Simulation summary

O vacancy in K5Na3Mo4O16 in P1 (site 1a at 0.76 0.05 0.67) was studied in r2SCAN with HSE06 band edges (remark: further charges may be stable), where its (2+/0) defect level above the top of the valence band equals 3.78 eV, its (2+/0) defect level below the bottom of the conduction band equals 2.10 eV, its (0/−) defect level above the top of the valence band equals 5.55 eV and its (0/−) defect level below the bottom of the conduction band equals 0.33 eV. A Ga_Ge center in Ge₄SeS₃ in #2 (site 2i at 0.38 0.25 0.88) was studied in DD-RSH-CAM, where its (+/0) defect level above the top of the valence band equals 0.38 eV, its (+/0) defect level below the bottom of the conduction band equals 1.24 eV, its (0/−) defect level above the top of the valence band equals 0.57 eV and its (0/−) defect level below the bottom of the conduction band equals 1.05 eV. Within PBE0, a Zr_Al-C_O pair in sapphire (alumina) (remark: C_O–Zr_Al(+7) has rearranged away from the named sites; C_O–Zr_Al(+7) may not be converged; C_O–Zr_Al(+5) may not be converged; the host may rearrange around C_O–Zr_Al(+5); the host may rearrange around C_O–Zr_Al(+7)) is found to have a (7+/5+) defect level above the top of the valence band of 0.81 eV. A V_O center in lanthanum aluminate (LaAlO₃) in #63 (site 8f at 0 0.31 0.09) was studied in HSE06, where its (2+/+) defect level above the top of the valence band equals 2.83 eV, its (2+/+) defect level below the bottom of the conduction band equals 3.26 eV, its (+/0) defect level above the top of the valence band equals 3.78 eV, its (+/0) defect level below the bottom of the conduction band equals 2.30 eV, its (0/−) defect level above the top of the valence band equals 5.82 eV and its (0/−) defect level below the bottom of the conduction band equals 0.27 eV. Within HSE06, a N_Te center in YAgTe₂ in #113 is found to have a (0/−) defect level above the top of the valence band of 0.02 eV and a (0/−) defect level below the bottom of the conduction band of 1.43 eV. Within HSE06, a La_Ba center in rock-salt barium selenide is found to have a (+/0) defect level above the top of the valence band of 2.77 eV and a (+/0) defect level below the bottom of the conduction band of 0.04 eV. Within r2SCAN+rVV10 with HSE06 band edges, a Cr_In center in AgInGeTe₄ in #82 is found to have a (+/0) defect level above the top of the valence band of 0.18 eV, a (+/0) defect level below the bottom of the conduction band of 1.17 eV, a (0/−) defect level above the top of the valence band of 0.70 eV, a (0/−) defect level below the bottom of the conduction band of 0.65 eV, a (−/2−) defect level above the top of the valence band of 1.27 eV and a (−/2−) defect level below the bottom of the conduction band of 0.08 eV. Within HSE06, a V_Se center in BaLaAgSe₂S in #63 (remark: further charges may be stable) is found to have a (2+/+) defect level above the top of the valence band of 1.22 eV, a (2+/+) defect level below the bottom of the conduction band of 1.09 eV, a (+/0) defect level above the top of the valence band of 1.60 eV and a (+/0) defect level below the bottom of the conduction band of 0.71 eV. A N_Se center in silicon diselenide (SiSe₂) in #122 was studied in HSE06 (remark: further charges may be stable), where its (0/−) defect level above the top of the valence band equals 0.33 eV and its (0/−) defect level below the bottom of the conduction band equals 2.95 eV. Tb on Sr's site in Ba6SrZr(BO3)6 in R-3 was studied in r2SCAN with HSE06 band edges (remark: further charges may be stable; 4f levels left out), where its (+/0) defect level above the top of the valence band equals 4.50 eV and its (+/0) defect level below the bottom of the conduction band equals 1.38 eV. Within DD-RSH-CAM, a Zr_Ga center in gallium arsenide (GaAs) is found to have a (+/0) defect level above the top of the valence band of 1.17 eV and a (+/0) defect level below the bottom of the conduction band of 0.35 eV. A S_Zn center in CdZnS₂ in #115 was studied in HSE06, where its (2+/+) defect level above the top of the valence band equals 0.13 eV, its (2+/+) defect level below the bottom of the conduction band equals 2.41 eV, its (+/0) defect level above the top of the valence band equals 0.71 eV, its (+/0) defect level below the bottom of the conduction band equals 1.83 eV, its (0/−) defect level above the top of the valence band equals 1.86 eV and its (0/−) defect level below the bottom of the conduction band equals 0.68 eV. Within HSE06, a Mg_La center in BaLaAuSeS₂ in #63 is found to have a (+/−) defect level above the top of the valence band of 0.41 eV and a (+/−) defect level below the bottom of the conduction band of 2.02 eV. Within HSE06, a S_O-Fe_Ga pair in monoclinic gallium oxide (remark: Fe_Ga–S_O(+6) may not be converged; Fe_Ga–S_O(+5) may not be converged; the host may rearrange around Fe_Ga–S_O(+5); the host may rearrange around Fe_Ga–S_O(+6)) is found to have a (6+/5+) defect level above the top of the valence band of 0.46 eV and a (6+/5+) defect level below the bottom of the conduction band of 3.72 eV. An Oᵢ center in ZnTi(BO₃)₂ in #14 was studied in HSE06, where its (2+/0) defect level above the top of the valence band equals 0.89 eV, its (2+/0) defect level below the bottom of the conduction band equals 3.49 eV, its (0/2−) defect level above the top of the valence band equals 2.43 eV and its (0/2−) defect level below the bottom of the conduction band equals 1.96 eV. Interstitial Y in YF3 in P-3c1 was studied in DD-RSH-CAM, where its (3+/2+) defect level above the top of the valence band equals 9.55 eV, its (3+/2+) defect level below the bottom of the conduction band equals 3.89 eV, its (2+/+) defect level above the top of the valence band equals 10.02 eV, its (2+/+) defect level below the bottom of the conduction band equals 3.43 eV, its (+/0) defect level above the top of the valence band equals 11.11 eV and its (+/0) defect level below the bottom of the conduction band equals 2.33 eV.